With PBEsol on HSE06 geometries, we obtain for Sn on Hf's site next to interstitial N in monoclinic HfO2 (space group P21/c) (charge +2, spin 1/2, about C1 symmetry, nucleus: Hf with 7 O at 2.06 to 2.27 Å and 1 N at 2.38 Å, 2.38 Å from the atom with the most spin) a Voronoi spin population of the atom of -0.006 electrons.